theta-Al2O3 (C2/m), N on O's site next to interstitial H, charge 0, at a 3-fold site of O, Cs symmetry, local vibrational mode: the highest of 2, mainly a stretch of N-H | PBEsol at r2SCAN's lattice | harmonic vibrational frequency: 3410 cm⁻¹
amorphous indium gallium zinc oxide with an atomic ratio of In:Ga:Zn = 1:4:1, O atom (of a hydroxyl; neighbours Ga at 1.91 Å (which has 4 O), Ga at 1.93 Å (5 O); H at 0.983 Å; 0.98 Å from the defect) at interstitial H (charge +1; as a hydroxyl; nearest metals Ga at 2.4 Å, Ga at 2.4 Å, Ga at 2.8 Å, Zn at 2.9 Å and Ga at 3.0 Å), 1 eV line broadening, absolute energy scale set by the measured peak of ZnO | r2SCAN with half a core hole (remark: such values missed their lab check; a learned potential made the glass) | X-ray absorption onset E_onset at the O K edge (0.25 Mb criterion): 534.54 eV | O K-edge XAS centroid (528–548 eV): 540.38 eV | energy of the sole O K-edge XANES peak: 539.8 eV
a-InZnO (In:Zn = 1:5), Zn atom (bonded to 4 O; 2.98 Å from the defect) at interstitial H (charge +1; as a hydroxyl; nearest metals Zn at 2.3 Å, Zn at 2.4 Å, Zn at 2.6 Å, Zn at 2.7 Å and Zn at 2.8 Å) | LAK on r2SCAN geometries (remark: such values missed their lab check; a learned potential made the glass; includes a lasting rearrangement of the glass; the sign means little, as η is near 1) | ⁶⁷Zn quadrupole coupling C_Q (eQV_zz/h): -15.5 MHz
W (Im-3m), ordered alloy with Al substituting for 1 of 16 W atoms, charge-neutral W15Al cell with Pm-3m symmetry, uniaxial tensile loading along [100], all other stress components relaxed to zero | PBEsol | true stress in tension at 1% strain: 3.81 GPa | true stress in tension at 2.5% strain: 8.99 GPa | true stress in tension at 5% strain: 16.2 GPa | true stress in tension at 7.5% strain: 21.5 GPa | true stress in tension at 10% strain: 24.3 GPa | true stress in tension at 12.5% strain: 25.6 GPa
amorphous In-Ga oxide (In:Ga = 2:1), O atom (bonded to 4 In; 3.78 Å from the defect) at interstitial H (charge -1; as a hydroxyl; nearest metals In at 2.4 Å, Ga at 2.4 Å, In at 2.6 Å, In at 2.6 Å and In at 3.1 Å) | HSE06 on r2SCAN geometries (remark: such values missed their lab check; a learned potential made the glass; metals trap two of the electrons, and in HSE06 such forms are almost never as stable as charge +1; includes a lasting rearrangement of the glass) | ¹⁷O quadrupolar coupling constant C_Q: 2.32 MHz
a-GaZnO (Ga:Zn = 1:1), O atom (bonded to 1 Ga and 2 Zn; to 2 Ga and 2 Zn without the defect; 2.98 Å from the defect) at an O vacancy holding two H (charge +2; as one H on metal and a hydroxyl; the missing O was bonded to 2 Ga and 1 Zn; nearest metals Ga at 1.9 Å, Ga at 1.9 Å, Ga at 3.5 Å, Zn at 3.8 Å and Ga at 3.8 Å) | r2SCAN (remark: not checked against measurements; a learned potential made the glass; includes a lasting rearrangement of the glass; without the cell's charged background, about 0.2 eV higher per unit of positive charge; with the core hole its sign may differ) | initial-state O 1s core-level binding energy shift relative to the O average in the defect-free film: 0.44 eV | initial-state oxygen 1s core-electron binding energy minus that of the same atom without the defect: -0.11 eV
ZnO with 8.33% cation-site Be doping in the layered-hexagonal (h-BN-type) phase, layers held planar, lattice-matched in plane to wurtzite (0001), biaxially strained by +1%, one SQS supercell (Zn44Be4O48) | r2SCAN+rVV10 (remark: not checked against measurements) | lattice constant a: 3.210 angstrom | lattice parameter c: 4.816 angstrom
Si vacancy with added 4 H near the interface of SiO2 on 4H-SiC(11-20), Δz = 2.3 Å into 4H-SiC from interface 1 | HSE06 (remark: one site in one model; the defect moves or rebonds away from this site; its rebonding leaves an atom further out short of a bond; not checked against measurements) | binding energy (positive if bound) relative to 4 free H atoms (Fermi level at the VBM of 4H-SiC): 11.77 eV | binding energy (positive if bound) relative to 4 free H atoms (Fermi level at mid-gap of 4H-SiC): 14.44 eV